Calculated properties

According to r²SCAN, ordered Si2.5Ge0.5P4 (space group No. 166) has a mean atomic volume of 17.4 Å³/atom.